First-principles data

Within DFT-r2SCAN, NiTi2Sb2 (P63/mmc, no. 194) is found to have an average Bader volume per Ti atom of 11.8 Å^3, an average Bader volume per Ni atom of 14.0 Å^3 and an average Bader volume per Sb atom of 27.2 Å^3.